DFT results

HSE06 hybrid DFT gives CsInO2 in R-3m a theoretical least direct gap of 3.69 eV.
GGA-PBEsol predicts that tetragonal RuLiAs in P4/nmm, No. 129 has a resistivity at 300 K of a square wire 8 nm wide of 30.0 μΩ cm.